Calculated properties

L12 Zr3Al was studied in PBE, where its spin moment of Zr equals 0.00 μB.
Within PBE+D3, nickel (Fm-3m) is found to have a magnetic moment of 0.64 μB per atom. When it is measured, the saturation moment per atom is 0.6 μB (fcc).